At the RPBE on r2SCAN geometries level, substitutional V on the W site in amorphous W64B20N16 (mean over sites) (remark: not checked against measurements; a learned potential made the glass; sites were chosen for an easy hop of the host's atom) shows a solute–vacancy binding energy for an adjacent W vacancy (positive = attraction) of -0.06 eV, an activation barrier for a jump into an adjacent vacant W site of 0.65 eV and a relative activation energy for vacancy hopping vs W (barrier difference less binding) of -0.05 eV. At the PBEsol on r2SCAN geometries level, substitutional Zn on the W site in amorphous W39Si23N38 (mean over sites) (remark: not checked against measurements; a learned potential made the glass; some hops don't start from their lowest state; only 1 site gave a value; sites were chosen for an easy hop of the host's atom) shows a solute–vacancy binding energy for an adjacent W vacancy (positive = attraction) of 1.02 eV and a relative activation energy for vacancy hopping vs W (barrier difference less binding) of -1.73 eV. At the r²SCAN level, substitutional La on the W site in amorphous W50Si20N30 (mean over sites) (remark: not checked against measurements; a learned potential made the glass; the glass settled further at some sites; some hops differ from the host atom's; sites were chosen for an easy hop of the host's atom) shows a solute–vacancy binding energy for an adjacent W vacancy (positive = attraction) of 2.01 eV. According to r²SCAN, substitutional Pd on the W site in amorphous W50Si20N30 (mean over sites) (remark: not checked against measurements; a learned potential made the glass; only 1 site gave a value; sites were chosen for an easy hop of the host's atom) has a solute–vacancy binding energy for an adjacent W vacancy (positive = attraction) of 0.36 eV and a relative activation energy for vacancy hopping vs W (barrier difference less binding) of -1.40 eV. At the RPBE on r2SCAN geometries level, substitutional Zr on the W site in amorphous Ta40W35Si25 (mean over sites) (remark: not checked against measurements; a learned potential made the glass; only 1 site gave a value; sites were chosen for an easy hop of the host's atom) shows a solute–vacancy binding energy for an adjacent W vacancy (positive = attraction) of -0.23 eV, an activation barrier for a jump into an adjacent vacant W site of 1.65 eV and a relative activation energy for vacancy hopping vs W (barrier difference less binding) of -0.71 eV. According to r²SCAN, substitutional Na on the W site in amorphous W50Si20N30 (mean over sites) (remark: not checked against measurements; a learned potential made the glass; some hops differ from the host atom's; only 2 sites gave a value; sites were chosen for an easy hop of the host's atom) has a solute–vacancy binding energy for an adjacent W vacancy (positive = attraction) of 0.51 eV. According to PBEsol on r2SCAN geometries, K on W's site in amorphous WN (mean over sites) (remark: not checked against measurements; a learned potential made the glass; only 1 site gave a value; sites were chosen for an easy hop of the host's atom) has a solute–vacancy binding energy for an adjacent W vacancy (positive = attraction) of 0.83 eV. At the r²SCAN level, substitutional Re on the W site in amorphous W4N (mean over sites) (remark: not checked against measurements; a learned potential made the glass; some hops differ from the host atom's; sites were chosen for an easy hop of the host's atom) shows a solute–vacancy binding energy for an adjacent W vacancy (positive = attraction) of -0.04 eV and a relative activation energy for vacancy hopping vs W (barrier difference less binding) of 0.32 eV.